Relaxed structures from a DFT study of interstitial Be at the threading edge (a-type) dislocation in AlN (P63mc)

They can include metastable forms and reference structures, such as a clean host or a free molecule. Learned potentials proposed many of the starting structures, and made any amorphous part.

The defect in the dipole's cell (Al340BeN340, charge -2), relaxed in r2SCAN:
681
Lattice="26.4386 0 -0.0002 1.6211 26.9622 -0.0001 0 0 9.9566" pbc="T T T"
Al 26.301 19.28 0.002
Be 23.6 18.555 0.094
N 23.587 18.991 1.691
N 8.98 9.046 1.822
N 22.181 16.263 1.84
N 19.277 16.42 1.842
N 20.759 19.026 1.814
N 17.941 19.338 1.838
N 19.732 21.948 1.783
N 24.552 21.918 1.803
N 16.733 22.131 1.848
N 22.193 0.132 1.894
N 18.914 0.155 1.887
N 25.527 0.286 1.894
N 15.584 0.352 1.888
N 2.405 0.455 1.893
N 5.709 0.616 1.895
N 12.264 0.562 1.89
N 8.984 0.673 1.894
N 20.569 2.8 1.889
N 23.806 2.825 1.893
N 17.328 2.875 1.89
N 0.655 2.954 1.895
N 3.97 3.123 1.896
N 14.025 3.058 1.893
N 7.325 3.317 1.899
N 10.671 3.288 1.896
N 19.01 5.499 1.889
N 22.184 5.47 1.889
N 25.373 5.522 1.893
N 15.81 5.611 1.894
N 2.168 5.658 1.898
N 12.529 5.829 1.903
N 5.469 5.875 1.907
N 8.987 6.239 1.932
N 20.656 8.177 1.881
N 23.717 8.182 1.883
N 17.615 8.262 1.881
N 26.77 8.278 1.885
N 14.625 8.434 1.878
N 3.334 8.467 1.882
N 11.748 8.714 1.857
N 6.205 8.756 1.857
N 19.206 10.941 1.872
N 22.185 10.883 1.872
N 25.169 10.943 1.876
N 1.68 11.117 1.879
N 16.263 11.106 1.873
N 13.363 11.342 1.87
N 4.584 11.367 1.874
N 7.483 11.607 1.86
N 10.475 11.595 1.859
N 20.708 13.613 1.859
N 23.659 13.607 1.866
N 17.785 13.776 1.863
N 26.588 13.772 1.873
N 3.056 14.014 1.878
N 14.881 14.004 1.87
N 5.984 14.22 1.873
N 11.963 14.212 1.869
N 8.976 14.287 1.87
N 25.086 16.401 1.857
N 1.538 16.67 1.878
N 16.388 16.675 1.862
N 4.479 16.863 1.879
N 13.457 16.864 1.869
N 7.468 16.963 1.877
N 10.475 16.963 1.873
N 26.403 19.325 1.881
N 2.913 19.504 1.881
N 15.004 19.522 1.861
N 5.926 19.622 1.881
N 12.006 19.631 1.873
N 8.969 19.666 1.879
N 27.593 22.092 1.867
N 4.27 22.232 1.884
N 7.404 22.318 1.884
N 10.532 22.33 1.88
N 13.648 22.265 1.871
N 22.162 24.361 1.888
N 18.729 24.621 1.882
N 25.614 24.585 1.893
N 2.489 24.762 1.89
N 15.422 24.828 1.878
N 5.747 24.906 1.89
N 8.973 24.981 1.889
N 12.185 24.955 1.885
Al 22.19 18.044 2.417
Al 19.291 18.198 2.446
Al 20.988 20.778 2.446
Al 18.185 21.115 2.437
Al 20.347 23.615 2.435
Al 17.018 23.894 2.443
Al 22.186 1.939 2.47
Al 18.939 1.962 2.466
Al 15.644 2.141 2.468
Al 25.475 2.071 2.475
Al 2.344 2.238 2.476
Al 5.674 2.413 2.475
Al 12.315 2.359 2.47
Al 8.993 2.481 2.473
Al 20.59 4.597 2.473
Al 23.786 4.621 2.475
Al 0.579 4.74 2.479
Al 17.39 4.672 2.473
Al 14.133 4.845 2.477
Al 3.856 4.905 2.482
Al 7.225 5.106 2.498
Al 10.787 5.072 2.501
Al 19.108 7.297 2.477
Al 22.187 7.267 2.477
Al 25.273 7.319 2.481
Al 1.903 7.446 2.485
Al 16.056 7.406 2.479
Al 4.9 7.635 2.487
Al 13.06 7.595 2.483
Al 7.714 7.936 2.496
Al 10.224 7.903 2.49
Al 20.68 9.973 2.475
Al 23.693 9.978 2.478
Al 17.688 10.061 2.475
Al 26.693 10.077 2.481
Al 14.737 10.235 2.475
Al 3.212 10.263 2.482
Al 6.111 10.526 2.478
Al 11.836 10.493 2.474
Al 8.976 10.744 2.475
Al 19.209 12.734 2.469
Al 22.183 12.672 2.471
Al 25.163 12.736 2.477
Al 1.665 12.916 2.48
Al 16.274 12.906 2.47
Al 13.365 13.134 2.473
Al 4.575 13.154 2.48
Al 10.454 13.347 2.479
Al 7.493 13.356 2.481
Al 20.699 15.396 2.462
Al 23.664 15.391 2.471
Al 17.778 15.569 2.461
Al 26.588 15.566 2.481
Al 3.054 15.809 2.48
Al 14.875 15.802 2.468
Al 5.993 15.994 2.482
Al 11.945 15.988 2.475
Al 8.971 16.057 2.479
Al 25.036 18.195 2.459
Al 1.479 18.466 2.485
Al 16.431 18.475 2.454
Al 4.441 18.648 2.481
Al 7.455 18.744 2.478
Al 10.481 18.745 2.474
Al 13.483 18.651 2.467
Al 23.324 20.7 2.484
Al 26.134 21.089 2.498
Al 2.743 21.284 2.476
Al 15.162 21.306 2.455
Al 5.853 21.405 2.474
Al 12.076 21.417 2.465
Al 8.97 21.45 2.471
Al 23.985 23.609 2.471
Al 27.325 23.85 2.469
Al 4.149 24.01 2.47
Al 13.774 24.048 2.458
Al 7.373 24.104 2.47
Al 10.572 24.118 2.467
Al 22.17 26.196 2.457
Al 18.83 26.394 2.461
Al 25.517 26.357 2.474
Al 2.403 26.537 2.473
Al 15.505 26.611 2.461
Al 5.706 26.693 2.471
Al 12.224 26.749 2.466
Al 8.975 26.776 2.47
N 7.685 7.839 4.346
N 10.257 7.818 4.344
N 8.974 10.713 4.331
N 20.683 15.358 4.34
N 23.669 15.36 4.349
N 17.756 15.54 4.348
N 22.161 17.995 4.278
N 25.064 18.14 4.331
N 19.284 18.169 4.319
N 16.419 18.451 4.345
N 23.344 20.63 4.294
N 18.21 21.109 4.344
N 18.935 1.984 4.379
N 22.189 1.964 4.381
N 25.479 2.102 4.382
N 15.642 2.164 4.38
N 2.348 2.27 4.385
N 5.679 2.442 4.389
N 12.309 2.387 4.385
N 8.992 2.505 4.388
N 20.591 4.61 4.378
N 23.787 4.637 4.379
N 17.391 4.686 4.379
N 0.577 4.76 4.381
N 3.852 4.928 4.387
N 14.136 4.864 4.384
N 7.238 5.136 4.394
N 10.765 5.108 4.391
N 19.112 7.292 4.37
N 22.188 7.265 4.371
N 25.27 7.317 4.372
N 1.89 7.439 4.371
N 16.068 7.395 4.368
N 4.869 7.609 4.365
N 13.089 7.569 4.363
N 17.68 10.041 4.364
N 20.678 9.957 4.364
N 23.696 9.963 4.366
N 26.699 10.059 4.368
N 3.219 10.24 4.369
N 14.729 10.211 4.364
N 6.115 10.495 4.357
N 11.83 10.463 4.356
N 22.183 12.647 4.356
N 19.195 12.706 4.355
N 25.174 12.711 4.362
N 1.684 12.888 4.368
N 16.255 12.878 4.359
N 4.593 13.129 4.366
N 13.347 13.108 4.361
N 7.501 13.333 4.355
N 10.444 13.324 4.353
N 26.612 15.532 4.365
N 3.074 15.784 4.368
N 14.856 15.776 4.357
N 6.005 15.976 4.365
N 8.971 16.042 4.362
N 11.933 15.969 4.359
N 1.493 18.446 4.37
N 4.452 18.637 4.372
N 13.475 18.638 4.359
N 7.459 18.737 4.37
N 10.478 18.736 4.366
N 26.139 21.101 4.382
N 2.754 21.291 4.381
N 15.167 21.306 4.363
N 5.86 21.411 4.377
N 12.077 21.419 4.369
N 8.973 21.454 4.374
N 20.382 23.606 4.358
N 23.981 23.668 4.379
N 17.017 23.915 4.362
N 27.33 23.885 4.386
N 4.155 24.034 4.383
N 7.378 24.121 4.38
N 10.573 24.132 4.376
N 13.773 24.065 4.371
N 22.168 26.224 4.381
N 18.833 26.407 4.377
N 25.522 26.396 4.383
N 2.409 26.573 4.383
N 15.5 26.639 4.376
N 5.712 26.722 4.384
N 8.978 26.799 4.382
N 12.222 26.772 4.379
Al 18.918 0.16 4.948
Al 12.543 5.833 4.939
Al 5.451 5.883 4.941
Al 8.979 6.295 4.861
Al 8.978 8.989 4.945
Al 22.174 16.289 4.946
Al 19.288 16.423 4.948
Al 16.39 16.659 4.949
Al 20.82 19.117 4.867
Al 17.981 19.314 4.934
Al 19.998 21.734 4.87
Al 16.791 22.123 4.95
Al 22.192 24.349 4.93
Al 18.766 24.579 4.932
Al 15.44 24.834 4.948
Al 22.195 0.142 4.95
Al 25.52 0.304 4.961
Al 15.596 0.357 4.951
Al 2.4 0.479 4.963
Al 5.708 0.635 4.961
Al 12.27 0.577 4.954
Al 8.986 0.687 4.957
Al 20.57 2.808 4.956
Al 23.806 2.84 4.958
Al 17.331 2.887 4.954
Al 0.65 2.975 4.961
Al 3.966 3.147 4.96
Al 14.031 3.074 4.954
Al 7.325 3.339 4.953
Al 10.673 3.311 4.95
Al 19.016 5.505 4.958
Al 22.185 5.477 4.96
Al 25.368 5.534 4.96
Al 15.823 5.618 4.954
Al 2.154 5.67 4.958
Al 20.658 8.177 4.963
Al 23.716 8.184 4.964
Al 17.621 8.256 4.962
Al 26.765 8.277 4.966
Al 14.633 8.419 4.963
Al 3.324 8.455 4.968
Al 6.207 8.721 4.959
Al 11.746 8.681 4.956
Al 19.203 10.934 4.962
Al 22.186 10.881 4.964
Al 25.171 10.941 4.967
Al 1.685 11.107 4.969
Al 16.257 11.092 4.962
Al 4.592 11.348 4.967
Al 13.354 11.321 4.962
Al 7.491 11.58 4.965
Al 10.464 11.568 4.963
Al 20.706 13.609 4.958
Al 23.66 13.611 4.962
Al 17.779 13.766 4.957
Al 26.594 13.765 4.969
Al 3.064 13.999 4.968
Al 14.871 13.987 4.959
Al 5.992 14.204 4.968
Al 11.951 14.194 4.963
Al 8.974 14.273 4.965
Al 25.081 16.412 4.972
Al 1.534 16.66 4.969
Al 13.454 16.85 4.96
Al 4.479 16.851 4.971
Al 7.468 16.954 4.969
Al 10.472 16.953 4.965
Al 23.545 19.021 5.016
Al 26.351 19.305 4.966
Al 2.892 19.495 4.975
Al 15.024 19.508 4.954
Al 5.919 19.617 4.971
Al 12.012 19.624 4.963
Al 8.968 19.662 4.967
Al 27.559 22.089 4.991
Al 4.258 22.236 4.972
Al 7.401 22.323 4.967
Al 10.539 22.333 4.962
Al 13.668 22.265 4.957
Al 25.591 24.581 4.966
Al 2.475 24.778 4.967
Al 5.743 24.922 4.964
Al 8.974 24.993 4.961
Al 12.193 24.965 4.956
Al 24.386 21.832 5.056
N 11.748 8.714 6.835
N 6.205 8.756 6.836
N 8.98 9.046 6.8
N 19.205 10.94 6.85
N 13.363 11.342 6.849
N 7.483 11.607 6.838
N 10.476 11.595 6.837
N 20.707 13.607 6.837
N 23.66 13.604 6.839
N 17.787 13.78 6.844
N 14.883 14.007 6.848
N 11.964 14.213 6.847
N 8.977 14.288 6.848
N 22.177 16.25 6.814
N 19.287 16.43 6.828
N 25.081 16.421 6.849
N 16.394 16.679 6.839
N 13.461 16.866 6.847
N 20.828 19.018 6.759
N 23.526 19.041 6.831
N 17.982 19.334 6.819
N 15.026 19.52 6.842
N 20.058 21.854 6.795
N 16.824 22.114 6.844
N 18.754 24.583 6.848
N 22.193 0.138 6.87
N 18.916 0.15 6.867
N 15.591 0.34 6.864
N 25.531 0.296 6.872
N 2.404 0.454 6.873
N 5.709 0.615 6.873
N 12.268 0.557 6.868
N 8.985 0.671 6.873
N 20.567 2.8 6.867
N 23.806 2.826 6.871
N 17.328 2.872 6.869
N 0.657 2.957 6.873
N 3.971 3.123 6.875
N 14.027 3.054 6.871
N 7.326 3.317 6.877
N 10.672 3.286 6.875
N 19.01 5.499 6.867
N 22.184 5.47 6.867
N 25.373 5.523 6.871
N 15.81 5.611 6.872
N 2.169 5.659 6.876
N 12.53 5.827 6.881
N 5.469 5.875 6.885
N 8.986 6.239 6.91
N 20.656 8.177 6.859
N 23.717 8.182 6.861
N 17.615 8.262 6.859
N 26.771 8.279 6.863
N 14.625 8.434 6.857
N 3.334 8.467 6.86
N 22.185 10.882 6.85
N 25.169 10.943 6.854
N 1.68 11.119 6.858
N 16.263 11.108 6.852
N 4.584 11.368 6.852
N 26.587 13.776 6.853
N 3.056 14.014 6.857
N 5.985 14.22 6.852
N 1.539 16.672 6.857
N 4.479 16.863 6.857
N 7.469 16.963 6.855
N 10.477 16.964 6.852
N 26.378 19.313 6.852
N 2.903 19.501 6.861
N 5.923 19.621 6.861
N 12.014 19.631 6.852
N 8.971 19.665 6.858
N 24.456 21.959 6.888
N 27.553 22.077 6.883
N 4.259 22.228 6.869
N 7.403 22.316 6.865
N 10.54 22.328 6.861
N 13.676 22.26 6.855
N 22.173 24.359 6.867
N 25.62 24.614 6.875
N 2.482 24.757 6.873
N 15.435 24.816 6.857
N 5.745 24.904 6.87
N 8.974 24.98 6.868
N 12.191 24.951 6.864
Al 22.185 1.942 7.446
Al 18.939 1.96 7.444
Al 15.647 2.134 7.445
Al 12.317 2.356 7.448
Al 19.209 12.732 7.448
Al 22.185 12.671 7.448
Al 16.275 12.909 7.449
Al 20.701 15.388 7.436
Al 23.667 15.387 7.44
Al 17.784 15.578 7.441
Al 14.881 15.806 7.445
Al 19.347 18.217 7.423
Al 16.461 18.48 7.434
Al 13.497 18.654 7.446
Al 18.341 21.1 7.397
Al 25.975 21.078 7.411
Al 15.211 21.302 7.432
Al 12.091 21.416 7.444
Al 20.389 23.627 7.401
Al 23.995 23.609 7.424
Al 27.302 23.844 7.44
Al 17.037 23.887 7.427
Al 4.143 24.007 7.449
Al 13.783 24.045 7.439
Al 7.373 24.103 7.449
Al 10.575 24.117 7.446
Al 22.176 26.197 7.43
Al 18.837 26.376 7.431
Al 25.521 26.373 7.443
Al 2.4 26.534 7.45
Al 15.509 26.603 7.439
Al 12.226 26.746 7.445
Al 8.976 26.775 7.448
Al 25.477 2.076 7.452
Al 2.344 2.237 7.454
Al 5.674 2.412 7.453
Al 8.993 2.479 7.451
Al 20.589 4.598 7.451
Al 23.786 4.623 7.453
Al 0.58 4.741 7.457
Al 17.389 4.671 7.451
Al 14.134 4.843 7.455
Al 3.856 4.905 7.46
Al 7.226 5.105 7.476
Al 10.788 5.07 7.479
Al 19.108 7.297 7.455
Al 22.187 7.267 7.455
Al 25.274 7.319 7.459
Al 1.904 7.447 7.463
Al 16.056 7.406 7.458
Al 4.9 7.635 7.466
Al 13.061 7.594 7.461
Al 7.714 7.936 7.474
Al 10.224 7.903 7.468
Al 20.68 9.973 7.453
Al 23.694 9.978 7.455
Al 17.687 10.061 7.454
Al 26.694 10.077 7.459
Al 14.738 10.236 7.454
Al 3.212 10.264 7.46
Al 6.111 10.526 7.457
Al 11.837 10.493 7.452
Al 8.976 10.744 7.453
Al 25.163 12.735 7.454
Al 1.664 12.918 7.458
Al 13.366 13.135 7.451
Al 4.575 13.155 7.458
Al 10.455 13.347 7.457
Al 7.494 13.356 7.459
Al 26.584 15.577 7.452
Al 3.053 15.811 7.458
Al 5.993 15.995 7.46
Al 11.948 15.989 7.453
Al 8.972 16.058 7.458
Al 22.233 18.006 7.451
Al 24.977 18.239 7.476
Al 1.453 18.472 7.457
Al 4.434 18.648 7.458
Al 7.454 18.744 7.456
Al 10.486 18.746 7.453
Al 21.362 20.629 7.459
Al 2.714 21.279 7.45
Al 5.847 21.404 7.453
Al 8.972 21.45 7.45
Al 5.705 26.691 7.45
N 19.112 7.293 9.348
N 22.188 7.265 9.349
N 1.891 7.438 9.35
N 16.068 7.396 9.346
N 4.869 7.608 9.343
N 13.089 7.57 9.341
N 7.685 7.839 9.324
N 10.257 7.819 9.322
N 17.68 10.042 9.342
N 20.677 9.956 9.342
N 23.696 9.961 9.344
N 26.702 10.056 9.346
N 3.22 10.24 9.347
N 14.731 10.214 9.342
N 6.116 10.495 9.335
N 11.831 10.464 9.334
N 8.975 10.713 9.31
N 22.182 12.641 9.334
N 19.195 12.707 9.333
N 25.18 12.701 9.34
N 1.686 12.887 9.346
N 16.259 12.884 9.338
N 4.593 13.13 9.344
N 13.349 13.11 9.339
N 7.502 13.334 9.333
N 10.445 13.325 9.331
N 23.681 15.327 9.321
N 20.689 15.352 9.315
N 26.62 15.528 9.337
N 17.772 15.556 9.326
N 3.073 15.787 9.347
N 14.865 15.781 9.335
N 6.005 15.977 9.343
N 8.972 16.043 9.34
N 11.937 15.971 9.338
N 22.271 17.948 9.322
N 19.379 18.21 9.301
N 16.46 18.459 9.325
N 13.491 18.639 9.337
N 7.457 18.737 9.348
N 10.483 18.737 9.344
N 21.345 20.765 9.264
N 18.301 21.115 9.294
N 26.014 21.067 9.336
N 15.196 21.303 9.333
N 12.086 21.418 9.346
N 20.366 23.698 9.332
N 17.028 23.919 9.344
N 13.778 24.063 9.349
N 18.824 26.428 9.347
N 18.935 1.99 9.357
N 22.189 1.97 9.359
N 25.479 2.104 9.36
N 15.639 2.17 9.356
N 2.346 2.268 9.363
N 5.679 2.44 9.367
N 12.308 2.387 9.363
N 8.992 2.504 9.366
N 20.591 4.612 9.356
N 23.788 4.639 9.357
N 17.391 4.688 9.357
N 0.577 4.76 9.36
N 3.852 4.926 9.365
N 14.135 4.866 9.361
N 7.238 5.135 9.372
N 10.765 5.108 9.369
N 25.271 7.316 9.35
N 25.016 18.139 9.35
N 1.462 18.453 9.351
N 4.442 18.637 9.35
N 2.72 21.281 9.356
N 5.85 21.409 9.355
N 8.972 21.454 9.351
N 23.957 23.667 9.368
N 27.306 23.873 9.363
N 4.147 24.029 9.361
N 7.375 24.119 9.358
N 10.574 24.131 9.354
N 22.174 26.238 9.357
N 25.517 26.406 9.361
N 2.404 26.568 9.362
N 15.5 26.638 9.353
N 5.71 26.719 9.362
N 8.977 26.797 9.36
N 12.222 26.77 9.357
Al 8.98 6.295 9.839
Al 18.914 0.168 9.923
Al 22.192 0.154 9.932
Al 25.522 0.31 9.941
Al 15.592 0.366 9.929
Al 2.398 0.476 9.941
Al 5.707 0.633 9.939
Al 12.27 0.577 9.932
Al 8.986 0.686 9.935
Al 20.569 2.812 9.934
Al 23.806 2.843 9.937
Al 17.33 2.889 9.932
Al 0.651 2.976 9.94
Al 3.965 3.145 9.938
Al 14.029 3.076 9.932
Al 7.325 3.338 9.931
Al 10.673 3.312 9.928
Al 19.016 5.506 9.936
Al 22.185 5.478 9.938
Al 25.368 5.534 9.939
Al 15.822 5.619 9.932
Al 2.155 5.67 9.936
Al 12.542 5.835 9.917
Al 5.451 5.883 9.919
Al 20.658 8.176 9.941
Al 23.716 8.182 9.942
Al 17.62 8.257 9.941
Al 26.766 8.276 9.945
Al 14.634 8.421 9.941
Al 3.325 8.455 9.946
Al 6.207 8.72 9.937
Al 11.746 8.682 9.934
Al 8.978 8.989 9.923
Al 19.203 10.934 9.94
Al 22.185 10.877 9.942
Al 25.173 10.935 9.946
Al 1.686 11.106 9.947
Al 16.259 11.095 9.939
Al 4.592 11.349 9.945
Al 13.354 11.322 9.94
Al 7.491 11.58 9.943
Al 10.464 11.568 9.941
Al 20.707 13.604 9.937
Al 23.666 13.591 9.943
Al 17.784 13.775 9.933
Al 26.596 13.761 9.945
Al 3.064 14 9.946
Al 14.874 13.989 9.937
Al 5.993 14.204 9.947
Al 11.953 14.195 9.941
Al 8.975 14.274 9.943
Al 22.191 16.24 9.93
Al 19.308 16.444 9.918
Al 25.087 16.385 9.933
Al 1.532 16.662 9.945
Al 16.4 16.665 9.929
Al 4.479 16.851 9.949
Al 13.459 16.851 9.938
Al 7.468 16.954 9.947
Al 10.475 16.954 9.943
Al 20.973 19.076 9.914
Al 18.037 19.324 9.906
Al 15.046 19.508 9.929
Al 5.913 19.615 9.948
Al 12.021 19.624 9.939
Al 8.97 19.661 9.945
Al 20.012 21.875 9.86
Al 24.489 21.96 9.924
Al 16.831 22.112 9.908
Al 27.522 22.07 9.931
Al 4.241 22.231 9.945
Al 7.397 22.32 9.943
Al 10.542 22.331 9.939
Al 13.682 22.261 9.93
Al 22.155 24.381 9.924
Al 18.756 24.618 9.925
Al 25.603 24.614 9.944
Al 2.468 24.771 9.942
Al 15.441 24.833 9.928
Al 5.739 24.918 9.942
Al 8.974 24.991 9.939
Al 12.194 24.963 9.934
Al 2.876 19.488 9.951
